First-principles data

PBE run on ordered Ge0.625Sn0.375 (P3m1), under biaxial strain of -1% in the (11-20) plane finished: lattice constant a = 4.280 Å, lattice constant c = 14.02 Å, density = 5.328 g/cm³, mean distance to the nearest neighbour = 2.567 Å, shortest distance from Ge to its first shell of neighbours = 2.473 Å, longest distance from Ge to its first shell of neighbours = 2.677 Å